## InP, titanium at the indium position (TiIn), net spin 0 μB at charge +1 and 1 μB at charge 0
DD-r2SCAN results
remark: such values missed their lab check
Franck–Condon relaxation energy in charge state +1 after a vertical transition from charge state 0: 0.18 eV
Huang-Rhys parameter for charge state +1, from the relaxed geometry of charge state 0: 6.9
effective vibrational quantum ħΩ at charge +1 along the generalized coordinate Q between charge states +1 and 0: 25 meV
Franck–Condon relaxation energy in charge state 0 after a vertical transition from charge state +1: 0.18 eV
Huang-Rhys parameter for charge state 0, from the relaxed geometry of charge state +1: 6.9
effective vibrational quantum ħΩ at charge 0 along the generalized coordinate Q between charge states +1 and 0: 24 meV

## aqueous cleavage of the Si-O bond of Si(CH3)2(OH)-OH (a cluster model of a low-k organosilicate) by OH⁻, 3 further explicit waters, etchant at 1 mol/L, associative path
PBE0-D3(BJ)/SMD//B3LYP-D4 results
remark: this method missed its lab check
Gibbs energy of activation at 25 °C taken as the largest increase from the reactants or any preceding minimum: 67.9 kJ/mol
common logarithm of the transition-state theory (TST) rate per bond per second in 1 molar etchant at 25 °C: 0.9